dication [Ir(C₂H₃N₃)(OH)(H₂O)₄]²⁺ in water, octahedral, singlet, ligand bound by 1 ring N, protonated at ring N; ligand, in any protonation state: 1,2,4-triazole; B3LYP-D4/C-PCM with no outer waters; length of the O–H bond to the most positive H atom 0.975 Å; ZPE 471.3 kJ mol⁻¹; coordination number of Ir 6